First-principles data

LAK on r2SCAN geometries gives Al-doped wurtzite CdSe (P6₃mc) with Al on 1.39% of the Cd sites (2.4×10²⁰ cm⁻³) (periodic doping, neutral charge state, lattice vectors held at pristine r2SCAN+rVV10 values, SOC off) (remark: not checked against measurements) a penetration of the Fermi level into the rigid conduction band of the undoped host filled with as many electrons of 0.740 eV and a rigid-band DOS at E<sub>F</sub> of the host at the same n-type carrier concentration of 6.9e+20 per eV per cm³. LAK on r2SCAN geometries gives ZnO (P63mc) with Hf on 6.25% of the Zn sites (2.6×10²¹ cm⁻³) (periodic array of neutral dopants, at the undoped r2SCAN lattice, site symmetry 3m, no spin-orbit coupling) (remark: not checked against measurements; another form is close in energy, and other methods may prefer it) a Fermi level position above the CBM (pristine host, same electron density, compensating jellium) of 2.400 eV.